DFT results

[DFT (r2SCAN)] Al3O4F (space group Cc, monoclinic): upper bound on the polarization switching barrier = 197 meV per atom, upper bound to the double-well depth of the polar distortion = 72.6 meV per atom, upper bound on the ideal switching field = 65.1 MV/cm, excess energy of the non-polar reference phase over the polar crystal = 197 meV per atom
[DFT (r2SCAN)] KLiPO3F·H2O (space group P2_1/c, monoclinic): centroid of the K-projected phonon DOS = 123 cm^-1, centroid of the Li-projected phonon DOS = 435 cm^-1, centroid of the H-projected phonon DOS = 1712 cm^-1, centroid of the P-projected phonon DOS = 635 cm^-1, centroid of the O-projected phonon DOS = 460 cm^-1, centroid of the F-projected phonon DOS = 333 cm^-1
[r2SCAN + spin-orbit coupling] InAlO3 (space group P63/mmc), electrons: thermopower at 300 K for a doping level of 1e+18 cm⁻³ = -337 μV K⁻¹, thermopower at 300 K for a doping level of 1e+19 cm⁻³ = -154 μV K⁻¹, thermopower at 300 K for a doping level of 1e+20 cm⁻³ = -43 μV K⁻¹
[DFT (r2SCAN)] ceria (CeO2) (space group Fm-3m, cubic): centroid of the Ce-projected phonon DOS = 159 cm^-1, centroid of the O-projected phonon DOS = 366 cm^-1